Simulation summary

B3LYP-D4/C-PCM predicts that TS1 (aqueous Si–O cleavage by H<sub>2</sub>PO<sub>4</sub>⁻, Si(OSiH<sub>3</sub>)<sub>2</sub>(OH)-OH cluster model of SiO<sub>2</sub>) (3 further explicit waters, etchant at 1 mol/L, associative path; at this point: Si-O forms) has a Si-O distance (bond to the leaving group) of 1.643 Å, a magnitude of the imaginary frequency of 82 cm-1, a Si-O distance (forming bond) of 2.158 Å and an angle between the forming bond and the bond to the leaving group of 87 degrees.
B3LYP-D4/C-PCM gives the second transition state in the aqueous cleavage of the Si-O bond of Si(OH)3-OGe(OH)3 (a cluster model of SiGe's oxide) by HF2⁻ with NH4⁺ (3 further explicit waters, etchant at 1 mol/L, its parts already together, associative path; at this point: H transfer) a Si-O distance (bond to the leaving group) of 1.852 Å and a magnitude of the imaginary frequency of 185 cm-1.
B3LYP-D4/C-PCM predicts that SiH(CH<sub>3</sub>)<sub>2</sub>–OSiH<sub>3</sub> in aqueous solution (before any attack on the bond shown by the dash) has a Si-O distance (bond to the leaving group) of 1.663 Å.
B3LYP-D4/C-PCM predicts that the third intermediate in the aqueous cleavage of the Si-O bond of Si(OH)F2-OSi(OH)3 (a cluster model of SiO2) by HO2⁻ (keeping its O-O bond) (3 further explicit waters, etchant at 1 mol/L, associative path; at this point: adduct) has a Si-O distance (bond to the leaving group) of 1.929 Å.